Computed values

When a (11-20)-oriented rhombohedral ZnMn<sub>2</sub>C surface in R-3m (8.4 Å film) is calculated with HISS, the theoretical energy band gap is 0.00 eV.

When antifluorite Mg2Ge in Fm-3m is calculated with LDA, the volume per atom is 20.9 Å³/atom.

When the point defect In<sub>Pd</sub> in orthorhombic palladium monosilicide (1 in 16) is calculated with MACE-MPA-0 (machine-learned potential), the ΔE<sub>sub</sub> is 2.43 eV.

We ran r2SCAN on the (110) surface of CaMg2Y3 in P4/mmm (7.9 Å film) and found that its surface energy per unit area is 0.88 J m⁻².

When the point defect Sb<sub>Se</sub> in tetragonal Al<sub>2</sub>CuAsSe<sub>2</sub> in I-4m2 (1 in 10) is calculated with DD-r2SCANH, the theoretical energy gap between occupied and unoccupied states is 0.912 eV, the cell spin magnetic moment is 1 Bohr magnetons and the largest local magnetic moment (spin contribution) is 0.202 Bohr magnetons.

When a neutral S vacancy (site 3 of 3) in Zn6S5Te in C2 (36-atom cell, from the pure elements) is calculated with PBEsol, the formation energy is 3.36 eV.

We ran HSE06 on trigonal RaAs<sub>2</sub>O<sub>6</sub> in P-31m and found that its theoretical largest eigenvalue gap in the neighborhood of the Fermi level is 5.229 eV and its theoretical energy gap between occupied and unoccupied states is 5.229 eV.

We ran LDA on Ca2IrInN in P4/mmm and found that its density of electronic states g(E) within roughly 0.4 eV on either side of the Fermi level is 0.453 states/eV per atom.

We ran LDA on rhombohedral silicon phosphide in R3m and found that its harmonic mean of the directional hole effective masses is 0.479 m_e.

We ran rMS-RPBEl on monoclinic CuIr<sub>2</sub>La<sub>2</sub> in C2/m and found that its density of electronic states g(E) within roughly 0.4 eV on either side of the Fermi level is 0.595 states/eV per atom.

We ran r2SCAN on a neutral Co-on-Zn antisite (site 1 of 4) in Co2AgZn9 in P4/mmm (48-atom cell) and found that its density of electronic states g(E) within roughly 0.4 eV on either side of the Fermi level is 0.343 states/eV per atom, its spin polarization near the Fermi level is -32.65 %, its cell spin magnetic moment is 14.05 Bohr magnetons and its largest local magnetic moment (spin contribution) is 1.817 Bohr magnetons.

We ran PBEsol on MoRh2Co in I4/mmm and found that its density of electronic states g(E) within roughly 0.4 eV on either side of the Fermi level is 0.980 states/eV per atom, its spin polarization near the Fermi level is -18.49 % and its largest local magnetic moment (spin contribution) is 1.310 Bohr magnetons.

We ran HSE06 on the point defect S<sub>Te</sub> in a sheet of Zr<sub>3</sub>Se<sub>4</sub>Te<sub>2</sub> (10% S) and found that its ionization potential is 5.49 eV.

When rhombohedral HgCdS<sub>2</sub> in R3m is calculated with HSE06@PBE, the theoretical min. direct gap is 1.041 eV.

We ran HSE06 on the point defect V<sub>Sc</sub>[0] in CsCl-type PdSc (32-atom cell) and found that its density of electronic states g(E) within roughly 0.4 eV on either side of the Fermi level is 0.508 states/eV per atom.

We ran EAM (force field) on Ti3NiAg2Al15 in Cm (remark: doubtful: it relaxed to a cell whose proportions differ from the given one's by over 8%) and found that its Hill shear modulus is 27.09 GPa, its VRH-averaged elastic modulus E is 72.82 GPa, its Γ-point frequency of the computational cell's topmost phonon branch is 291.0 1/cm, its alloy formation enthalpy from the R3m parent compounds TiNiAl<sub>5</sub> and TiAgAl<sub>5</sub> is 3.470 meV atom⁻¹, its Voigt-Reuss-Hill Poisson ratio ν<sub>VRH</sub> is 0.344 and its longitudinal wave speed c<sub>L</sub> in a polycrystal is 5.399 km s⁻¹.